Computed values

Zr2CuGe4 (041) surface (space group Cmcm) by r²SCAN -> work function 4.79 eV
CoPb2 (space group I4/mcm), no spin by r²SCAN -> density 12.69 g/cm^3, cohesive energy 3.04 eV atom⁻¹, density of states at the Fermi level 0.671 per eV per atom
Sc3Se2 (space group Pnma) by r²SCAN -> density 4.87 g/cm^3, decomposition energy (negative if stable) 20 meV per atom, cohesive energy 4.88 eV atom⁻¹, density of states at the Fermi level 0.39 per eV per atom
Lu6Ge4O17 (space group P2/c) by r²SCAN -> formation energy from the elements -3.01 eV atom⁻¹
α-B2O3 by GW (G₀W₀@HSE06) -> calculated band gap Eg 10.78 eV [expt.: band gap = 9.0 eV (α, hexagonal)]
defect chalcopyrite CdGa2S4 (space group I-4) by r2SCAN+rVV10 -> density 4.03 g/cm^3, decomposition energy (negative if stable) -30 meV per atom, cohesive energy 3.66 eV atom⁻¹ [expt.: density = 4.03 g/cm³ (defect chalcopyrite)]
Hf2ZrN4 (001) surface (space group Pnma) by r2SCAN+rVV10 -> γ_surf 1.76 J m-2
Si2Se (space group Cmcm) by r2SCANh -> mean atomic volume 23.6 A^3/atom
ThOs2Ge2 (space group I4/mmm), (103) surface by r²SCAN -> γ_surf 1.54 J m-2
antifluorite Rb2O by HSE06 -> calculated band gap Eg 2.69 eV
Na2Sn2O3 (space group I213) by G₀W₀@HSE06 -> smallest direct quasiparticle gap from G0W0 on top of HSE06 1.25 eV, Eg^dir − Eg (HSE06+G0W0) 0.12 eV
BaAgSF (space group P4/nmm) by r²SCAN -> net magnetization 0.00 μB/atom
Mn3Pt5 (space group Cmmm) by r²SCAN -> modulus of rigidity (G) 90 GPa, Young's modulus (Y) 235 GPa
Rb2GeBr6 (space group Fm-3m) by r2SCAN+rVV10 -> density 4.29 g/cm^3, cohesive energy 2.88 eV atom⁻¹
ScIr2Si2 (105) surface (space group I4/mmm) by r²SCAN -> γ_surf 1.85 J m-2
GeSeS (space group P21/c) by r²SCAN -> mean atomic volume 27.5 A^3/atom
NiRh3 (space group I4/mmm), double counting: fixed, bands: r2scan, kelvin: 600 by r2SCAN+DMFT at 600 K with a fixed double counting, paramagnetic -> Eg (DMFT, paramagnetic) 0.0 eV, effective mass enhancement from dynamical mean-field theory 1.40
ScHf (space group P-6m2) by r²SCAN -> incompressibility 82 GPa
LaFeC2 (space group Amm2) by r²SCAN -> incompressibility 129 GPa
Cd2TiO4 (space group Fd-3m) by r²SCAN -> incompressibility 156 GPa
chalcopyrite CuGaS2, neutral copper vacancy (VCu) by r2SCAN with the RPA's correction -> RPA-corrected copper vacancy formation energy 0.88 eV
LaCu2GaGe (112) surface (space group P4/nmm) by r²SCAN -> work function 3.75 eV
diamond cubic Si (space group Fd-3m) by derived from DFT (r2SCAN) -> r²SCAN bandgap before the G₀W₀ correction 0.77 eV
Ca3Al2O6 (space group C2/m) by r²SCAN -> density 2.69 g/cm^3, decomposition energy (negative if stable) 225 meV per atom, cohesive energy 5.84 eV atom⁻¹ [expt.: Ca3Al2O6 (cubic, Pa-3): density = 3.016 g/cm³]